Computed values

beta-InSe, V$_\text{In}^{×}$ center, under +1.5% of biaxial strain in the (0001) plane, 32-atom cell by PBE+D3(BJ) => average nearest-neighbor outward relaxation at the defect site -0.732 Å, largest displacement of a host atom 1.354 Å
rock-salt HfN [Fm-3m], neutral Hf vacancy, 32-atom cell by DFT (PBE) => average nearest-neighbor outward relaxation at the defect site 0.057 Å, largest displacement of a host atom 0.057 Å
pyrite-type PdAs$_2$, V$_\text{As}^{×}$ center, 24-atom cell by DFT (LDA) => average nearest-neighbor outward relaxation at the defect site -0.094 Å, largest displacement of a host atom 0.438 Å
NaScZn4As4 [P-1], neutral Zn vacancy (7-fold site), 30-atom cell by DFT (PBEsol) => average nearest-neighbor outward relaxation at the defect site -0.127 Å, largest displacement of a host atom 0.241 Å
B2 TiOs [Pm-3m], neutral Ti vacancy, 32-atom cell by DFT (PBEsol) => average nearest-neighbor outward relaxation at the defect site 0.011 Å, largest displacement of a host atom 0.068 Å
R8 Si, V$_\text{Si}^{×}$ center (site 2 of 2), 32-atom cell by DFT (PBEsol) => average nearest-neighbor outward relaxation at the defect site 0.045 Å, largest displacement of a host atom 0.716 Å
PdSeS [P2$_1$/c, monoclinic], V$_\text{S}^{×}$ center, 24-atom cell by DFT (PBEsol) => average nearest-neighbor outward relaxation at the defect site -0.008 Å, largest displacement of a host atom 0.525 Å
CdHgSr$_4$Ge$_2$ [R-3m, rhombohedral], V$_\text{Sr}^{×}$ center (next to 1 Cd, 4 Ge and 3 Hg), 32-atom cell by DFT (PBEsol) => average nearest-neighbor outward relaxation at the defect site -0.574 Å, largest displacement of a host atom 3.199 Å